Calculated properties

Crystal & Case & Theory & Remark & Result \\
\hline
α-cristobalite SiO2(101) slab with single (Q3) silanols at a coverage of 4.9 nm⁻² & C atom (in a molecule with no bond to the surface; bonded to H, 2 C and Ir; C-C 1.43 to 1.52 Å, C-Ir 2.12 Å; one of 4 alike) of intact adsorbed (1,5-cyclooctadiene)(ethylcyclopentadienyl)iridium, surface concentration Γ = 0.61 nm⁻² & r2SCAN on r2SCAN+rVV10 geometries & - & initial-state Bader charge of C (no core hole) -0.07 e; QTAIM charge of C in the presence of the core hole, including the hole's charge -1.12 e; ΔN_Bader of the adsorbate (core-hole state minus ground state, overestimates charge transfer) 0.06; peak-to-peak variation of the initial-state carbon 1s shift among like atoms 0.15 eV \\
bare, unpassivated (001) surface of the monoclinic polymorph of HfO2 & C atom (bonded to O, and to O and Hf of the surface) of intact adsorbed CO, surface concentration Γ = 0.95 nm⁻² & r2SCAN on r2SCAN+rVV10 geometries & the surface is metastable, as it has a lower form; a bond of the surface opens; less sure, as electrons probably drifted into a level that the hole pulls down & QTAIM charge of C in the presence of the core hole, including the hole's charge 0.49 e; ΔN_Bader of the adsorbate (core-hole state minus ground state, overestimates charge transfer) 1.04 \\
β-Si3N4(0001) (6.0 OH/nm², 6.0 NH/nm²) & C atom (in C12H33HfN4; bonded to 3 H and N; C-N 1.45 Å; one of 3 alike) of reacted Hf(NEtMe)4 (turned into C12H33HfN4 (with H from the slab, on O)), surface concentration Γ = 0.67 nm⁻² & r2SCAN on r2SCAN+rVV10 geometries & the surface is metastable, as it has a lower form; other products may be lower & initial-state Bader charge of C (no core hole) 0.34 e; QTAIM charge of C in the presence of the core hole, including the hole's charge -0.76 e; ΔN_Bader of the adsorbate (core-hole state minus ground state, overestimates charge transfer) 0.10; peak-to-peak variation of the initial-state carbon 1s shift among like atoms 0.51 eV \\
amorphous Al2O3 with 7.2 OH per nm² & C atom (bonded to 3 H and C; one of 8 alike) of intact adsorbed Hf(NEt2)4, coverage 0.45 per nm² & r2SCAN on r2SCAN+rVV10 geometries & one small patch, and a learned potential made the glass; the surface is metastable, as it has a lower form; at best metastable, as a reacted form is lower & initial-state Bader charge of C (no core hole) 0.04 e; QTAIM charge of C in the presence of the core hole, including the hole's charge -1.09 e; ΔN_Bader of the adsorbate (core-hole state minus ground state, overestimates charge transfer) 0.06; peak-to-peak variation of the initial-state carbon 1s shift among like atoms 0.71 eV \\
bare Mo(110) surface & C atom (bonded to 3 H and C) of intact adsorbed BuPO3H2, surface concentration Γ = 0.65 nm⁻² & r2SCAN on r2SCAN+rVV10 geometries & - & initial-state Bader charge of C (no core hole) 0.03 e; QTAIM charge of C in the presence of the core hole, including the hole's charge -1.12 e; ΔN_Bader of the adsorbate (core-hole state minus ground state, overestimates charge transfer) 0.30 \\
bare 4H-SiC(11-20) & surface C atom (bonded to 3 Si, and to Zn of the adsorbate; level with the adsorbate-free surface's top heavy atom; one of 2 alike) beside reacted ZnEt2 (split into C2H5Zn (on C and Si) and C2H5 (on Si)), surface concentration Γ = 0.93 nm⁻² & r2SCAN on r2SCAN+rVV10 geometries & other products may be lower & initial-state Bader charge of C (no core hole) -2.53 e; QTAIM charge of C in the presence of the core hole, including the hole's charge -2.25 e; peak-to-peak variation of the initial-state carbon 1s shift among like atoms 0.09 eV \\
adsorbate-free Ge(100) with buckled Ge-Ge dimers in a p(2×2) arrangement & C atom (bonded to H, 2 C and Mg; C-C 1.42 Å, C-Mg 2.33 Å; one of 5 alike) of intact adsorbed MgCp2, surface concentration Γ = 0.78 nm⁻² & r2SCAN on r2SCAN+rVV10 geometries & partly dissociated, with a bond stretched by over 18% & initial-state Bader charge of C (no core hole) -0.25 e; QTAIM charge of C in the presence of the core hole, including the hole's charge -1.30 e; ΔN_Bader of the adsorbate (core-hole state minus ground state, overestimates charge transfer) 0.16; peak-to-peak variation of the initial-state carbon 1s shift among like atoms 0.12 eV \\